Task: estimate the DD-PBE0 on HSE06 geometries result for H at an interstitial site paired with N at an interstitial site in 4H-SiC in P63mc (4H polytype, charge +1, spin 1/2, about Cs symmetry, nucleus: C with 4 Si at 1.85 to 1.91 Å, 3.73 Å from the atom with the most spin, mean of 2 alike).
Answer: ¹³C Fermi contact term a 15.6 MHz, dipolar ¹³C hyperfine coupling constant T (A∥ = a_iso + 2T) 4.86 MHz and Voronoi spin population of the atom 0.044 electrons